DFT results

When a Si interstitial in InAlP$_{2}$ in P-4m2 is calculated with DD-RSH-CAM (remark: the guest may have taken a host atom's site), the shortest Si–P bond length, q = +4 is 2.26 Å.